Calculations on atomic N adsorbed on amorphous SiO2 with 4.1 Si-CH3 per nm² (coverage 0.69 per nm²) with HSE06-D3//r²SCAN+rVV10 (remark: not checked against measurements; one small patch, and a learned potential made the glass; at best metastable, as a reacted form is lower in r2SCAN+rVV10; a bond of the surface opens) yield an E_slab+ads − E_slab − E_ads,free of -0.96 eV and an E_ads (vs. ½ N2) of 3.94 eV.
Calculations on CH2NH2(ads) → CH2(ads) + NH2(ads) on ε-TaN(10-11) (N termination) with optB88-vdW//rev-vdW-DF2 (remark: the same calculation in rev-vdW-DF2 missed its lab check) yield a transition-state energy relative to the adsorbed reactant of 0.96 eV.
Calculations on an O atom (bonded to 3 Ga; 2.50 Å from the defect) (the higher in shift of 2 such) at interstitial H (charge -1; as H on metal; nearest metals Ga at 1.5 Å, Ga at 1.9 Å, Ga at 2.9 Å, Ga at 3.2 Å and Ga at 3.3 Å) in Ga2O3 in the amorphous phase with r2SCAN (remark: not checked against measurements; a learned potential made the glass; usually not the lowest form at this charge; without the cell's charged background, about 0.2 eV higher per unit of positive charge; with the core hole its sign may differ) yield an O 1s XPS binding energy shift (initial-state approximation) referenced to the mean of all O sites in the defect-free film of 0.24 eV and an initial-state O 1s core-level binding energy shift relative to the same atom in the defect-free structure of -0.11 eV.
With ωB97X-D3(BJ), we obtain for gaseous Ir(hfac)(cod)⁺ (doublet, cation of: (1,5-cyclooctadiene)(hexafluoroacetylacetonato)iridium) a net atomic charge of iridium in the Hirshfeld scheme of 0.48 e, a Hirshfeld charge on the hexafluoroacetylacetonato ligand of -0.03 e, a Hirshfeld charge on the 1,5-cyclooctadiene ligand of 0.54 e, a Hirshfeld spin density on Ir of 0.93, a Hirshfeld spin population on the hexafluoroacetylacetonato ligand of 0.03 and a Hirshfeld spin population on the 1,5-cyclooctadiene ligand of 0.04.
Calculations on the gas-phase dissociative electron attachment e⁻ + NHiPr → NiPr + H⁻ (parent molecule: isopropylaminyl radical) with CCSD(T)//ωB97X-D3(BJ) (remark: not checked against measurements) yield an E_th (thermochemical, 0 K) of 2.91 eV.
With transition-state theory on optB88-vdW//r²SCAN+rVV10, we obtain for trimethoxy(propyl)silane adsorbed on TiN(111), with a full layer of O in the places of the next N, and H on one O in three (0.93 nm² cell) (remark: not checked against measurements; includes a surface proton's move) an Arrhenius parameter E_a of molecular desorption at 250 °C of 1.34 eV, a log10 of the molecular desorption rate constant in s⁻¹ at 150 °C of 3.4, a log10 of the molecular desorption rate constant in s⁻¹ at 250 °C of 6.4, a log10 of the molecular desorption rate constant in s⁻¹ at 350 °C of 8.5 and a log10 of the molecular desorption rate constant in s⁻¹ at 450 °C of 10.0.
With HSE06, we obtain for polar orthorhombic (Pca21) HfO2 with Yb on 6.25% of the cation sites and compensating vacancies on 1.56% of the O sites (stress-free, one quasi-random Hf30Yb2O63 cell, single domain, axis 1 the long one and 3 along the polarization as counted from fluorite) (remark: not checked against measurements) a piezoelectric coefficient d33 of -1.5 pm/V, a piezoelectric coefficient d31 of -3.3 pm/V, a piezoelectric coefficient d32 of -1.6 pm/V, a piezoelectric coefficient d15 of -3.2 pm/V, a piezoelectric coefficient d24 of 5.6 pm/V and a thin-film piezoelectric coefficient d33,f along c, substrate-clamped of -2.89 pm/V.
Calculations on the reaction SiHCl(g) → SiHCl* (addition to dangling bonds; the Si atom bridges the two sites) at the two atoms of one dimer (bare Ge and bare Ge) on 2×1 reconstruction of the clean Si(001) surface (surface cell area 2.36 nm²) with r²SCAN+rVV10 (remark: this method missed its lab check on barriers; no saddle was found) yield an E_act, measured from the start of the reaction coordinate of 0.00 eV.